Crystal & Space group & Functional & Volume [Å³ per atom] \\
\hline
V4CaO6 & P21/m & r²SCAN+U & 10.5 \\